DFT results

Crystal	Symmetry	System	Functional	Remark	Result
Ru(CH3C(CH2)CHC(CH2)CH2) adsorbed on Ru(10-15)	-	-	r²SCAN+rVV10//rev-vdW-DF2	the same calculation in rev-vdW-DF2 missed its lab check	formation energy relative to Ru(s), CH4(g) and H2(g) 4.74 eV
isolated Li⁰–Hg⁰ atom pair	-	lowest electronic state found, head-on collision, by centre-of-mass energy	scalar-relativistic MP2	not checked against measurements	closest-approach distance at 1000 eV 0.3619 Å
InGaZnO4	P2/m	Mg–vacancy defect pair (Mg_{Zn}–V_{Zn}), Ga and Zn ordered in rows, charge -1, spin 1/2, about C1 symmetry, nucleus: Mg with 5 O at 1.98 to 2.09 Å, part of the defect, 4.02 Å from the atom with the most spin	DD-PBE0 on HSE06 geometries	this charge is never the stable one	magnesium-25 quadrupole coupling constant eQV_zz/h -4.41 MHz; Voronoi spin population of the atom 0.000 electrons
m-HfO2 (111) slab in vacuum (P21/c, 5 cation layers)	-	with 1 × (3 O replaced by 2 N) on each face per 49 Å² cell	r²SCAN+rVV10	not checked against measurements	mean cation q_Bader (cation layer 1 from the surface, two-face average) 2.53 e; mean cation q_Bader (cation layer 2 from the surface, two-face average) 2.63 e; mean cation q_Bader (cation layer 3 from the surface, two-face average) 2.65 e
perovskite (SrTiO3)_8 containing 1 Ti-site Sc and 1 O-site F	-	lowest arrangement found, stress-free, space group Cm, pseudocubic axes a ≤ b ≤ c	r²SCAN+rVV10	not checked against measurements	a-axis length 3.917 Å; unit cell parameter b 3.917 Å; c-axis lattice constant 3.927 Å; cell volume per formula unit 60.24 Å^3; average M–X–M angle between connected octahedra 169.5 degrees; maximum deviation of the cell angles from 90° 0.2 degrees
gas-phase dissociative electron attachment e⁻ + MoMeF → MoMe⁻ + F	-	-	CCSD(T)//ωB97X-D3(BJ)	not checked against measurements	thermodynamic threshold energy at 0 K 4.52 eV
antipolar orthorhombic (Pbca) HfO2 with Si on 6.25% of the cation sites	-	clamped to the polar phase's (111) plane at -3% biaxial strain, in its own lowest orientation, one quasi-random Hf30Si2O64 cell	PBEsol	not checked against measurements; the monoclinic phase is strongly distorted	E_rel (reference: monoclinic film) 52.6 meV per formula unit
beta-Si3N4	P63/m	vanadium (V, which isn't a vacancy) on Si's site, in its lowest form at each charge	HSE06	not checked against measurements	Ω_rel at q = 0 5.7 Å^3
amorphous Ga-Zn oxide (Ga:Zn = 1:1)	-	Zn atom (neighbours O at 1.88, 1.98 and 2.01 Å; H at 1.61 Å; nearest metal Zn at 3.15 Å; 1.61 Å from the defect) at an O vacancy holding one H (charge +1; as H on metal; the missing O was bonded to 1 Ga and 3 Zn; nearest metals Zn at 1.7 Å, Zn at 1.8 Å, Zn at 2.6 Å, Ga at 3.2 Å and Ga at 3.2 Å)	LAK ΔSCF on r²SCAN geometries	not checked against measurements; a learned potential made the glass; includes a lasting rearrangement of the glass; without the cell's charged background, about 0.2 eV higher per unit of positive charge	Zn 2p core-level binding energy shift relative to the Zn average in the defect-free film 0.08 eV
wurtzite-structure GaN	-	(0001) film at 0% biaxial strain	r²SCAN+rVV10	not checked against measurements	longitudinal bulk acoustic wave velocity along the c axis, open circuit 8.17 km/s
first transition state in the aqueous cleavage of the Si-O bond of Si(OH)2F-OH by H3PO4	-	3 further explicit waters, etchant at 1 mol/L, associative path; at this point: Si-O forms	B3LYP-D4/C-PCM	-	Si(central)–O(leaving) bond length 1.645 Å; modulus of the imaginary frequency ω_i 134 1/cm; length of the partially formed Si-O bond 2.213 Å; ∠(incoming group···central atom–leaving group) 81 degrees
interstitial O at the coincidence interface of NiAl(110) with two sheets of graphene	-	one solute atom per 1.04 nm², matched at 9:20 surface cells, rotated by 30°, graphene strained by 0.8% and -1.2%	RPBE+D4	not checked against measurements; an idealized interface, with no sites tried inside the graphene	ground-state-site segregation energy from an interstitial site in bulk NiAl (negative if energetically favourable) -2.66 eV
LaPd	Cmcm	averaged over orientations, single crystal with fully diffuse surfaces	RPBE + a Boltzmann size-effect model	not checked against measurements; its bulk resistivity comes from a calculation that missed its lab check	electrical resistivity as a 5 nm thin film at 295 K 34.9 μΩ cm; electrical resistivity as a 10 nm thin film at 295 K 27.9 μΩ cm; electrical resistivity as a 20 nm thin film at 295 K 24.3 μΩ cm; electrical resistivity as a 50 nm thin film at 295 K 22.3 μΩ cm
ligand-exchange pathway from AlH(CH3)2 + BCl3 to AlH(CH3)Cl + BCl2CH3 in the gas phase	-	-	ωB97X-D3(BJ)	-	reacting Al-C bond length in reactant 1 1.95 Å; Mayer bond order (MBO) of the reactive Al–C bond in the first reactant 1.06; Hirshfeld charge q_Al in reactant 1 0.55 e; length of the reacting B–Cl bond in the second reactant 1.74 Å; Mayer bond order (MBO) of the reactive B–Cl bond in the second reactant 1.33; B Hirshfeld charge (reactant 2) 0.16 e
AlN(10-10) surface with every top-layer Al capped by one NH2 and every top-layer N capped by one H	-	reaction N-H* + AlEt3 → N-AlEt2* + C2H6 (first ligand exchange), 0.93 nm² cell	transition-state theory on ωB97M-V//r²SCAN+rVV10	r2SCAN+rVV10 missed its lab check on barriers	log10 of the rate constant in s⁻¹ from the adsorbed state at 100 °C -3.1; log10 of the rate constant in s⁻¹ from the adsorbed state at 200 °C 0.1; log10 of the rate constant in s⁻¹ from the adsorbed state at 300 °C 2.2; log10 of the rate constant in s⁻¹ from the adsorbed state at 400 °C 3.6
4H-SiC	P63mc	Au on Si's site, on the hexagonal site of Si, net spin 2 μB at charge +1 and 3 μB at charge 0	r²SCAN	such values missed their lab check	ΔE_rel at q = +1, initial geometry q = 0 0.19 eV; dimensionless Huang–Rhys coupling constant S for the defect relaxing in charge state +1 from its charge 0 geometry 2.5; accepting-mode phonon energy ħΩ for charge state +1, along the +1/0 configuration coordinate 54 meV; ΔE_rel at q = 0, initial geometry q = +1 0.21 eV; dimensionless Huang–Rhys coupling constant S for the defect relaxing in charge state 0 from its charge +1 geometry 2.7; accepting-mode phonon energy ħΩ for charge state 0, along the +1/0 configuration coordinate 59 meV
single Cu atom on unsupported pristine trigonal-prismatic (1H) monolayer WSe2 at 4% equibiaxial tensile strain	-	-	HSE06+rVV10 on r²SCAN+rVV10 geometries	not checked against measurements	penetration barrier through the sheet from the landing site 1.19 eV
pseudomorphic Al0.25Ga0.75N on GaN(0001)	-	Al atom (bonded to 1 H at 1.77 Å and 4 N at 1.92 to 2.00 Å; bonded to the added H; 4.2 Å into the Al0.25Ga0.75N from the interface at the Ga face (0001) of GaN) at interstitial H (charge -1; 4.8 Å into the Al0.25Ga0.75N from the interface at the Ga face (0001) of GaN) in a stack	HSE06	one small model of the interface; the alloy is an ordered stand-in	ground-state intrinsic atomic orbital charge q_IAO of Al 1.03 e
amorphous ZrO2	-	reaction Zr-O + NH3 → Zr-NH2 + H-O of one molecule with one Zr-O bond, at one 2.05 Å bond picked as typical, with the attacked Zr bonded to 7 O, and the leaving O to 3 Zr at angles of 98° and 140° to the bond	r²SCAN+rVV10	this method missed its lab check on reaction energies; a learned potential made the glass; other bonds change too; the search is unsure in glasses with a metal; the attacked bond doesn't fully break; includes a lasting rearrangement of the glass	ΔE_rxn (vs. free molecule + empty glass, negative = favourable) 1.83 eV
gas-phase reaction Al(C2H5)2Br → Al(C2H5)Br + C2H5	-	-	ωB97M-V//PBE0-D3(BJ)	not checked against measurements	reaction enthalpy at 298 K 326.5 kJ mol⁻¹
monolayer puckered GeSe (free-standing) containing P_Se	-	-	HSE06	such sites, shapes and spins missed their lab check	net magnetic moment from spin at q = +1 0.0 μB; nearest-neighbor P–Ge distance in charge state +1 2.40 Å; q_Bader(P), charge state +1 -0.74 e; net magnetic moment from spin at q = 0 1 μB; nearest-neighbor P–Ge distance in charge state 0 2.38 Å; q_Bader(P), charge state 0 -0.76 e
the gas-phase ion-pair formation e⁻ + InCl2Br → InClBr⁺ + Cl⁻ + e⁻	-	-	PBE0-D3(BJ)//ωB97X-D3(BJ)	not checked against measurements	thermodynamic threshold energy at 0 K 8.04 eV
tetragonal (P42/nmc) Hf0.5Zr0.5O2 co-doped with 9.38 at.% Al and 9.38 at.% P (cation basis)	-	stress-free, one quasi-random Hf13Zr13Al3P3O64 cell	PBEsol	not checked against measurements; the tetragonal cell is distorted, and is tetragonal only on average	mean high-frequency relative permittivity 4.96
quartz (SiO2)	P3_221	N–S defect pair (N_{O}–S_{O}), charge +1	r²SCAN	-	Bader effective charge of an individual O atom at a distance of 3.1 Å from the defect center -1.61 e; Bader effective charge of an individual Si atom at a distance of 3.4 Å from the defect center 3.09 e; Bader effective charge of an individual O atom at a distance of 3.5 Å from the defect center -1.61 e; Bader effective charge of an individual O atom at a distance of 3.6 Å from the defect center -1.62 e; mean Bader charge on 2 O atoms at 3.9 Å from the defect centre -1.61 e; Bader effective charge of an individual O atom at a distance of 4.1 Å from the defect center -1.61 e